DFT results

At the hybrid DFT (HSE06) level, the Cd₂Mg₂STe₃ (010) surface (Cm) (8.9 Å film) shows a surface formation energy of 0.29 J/m2.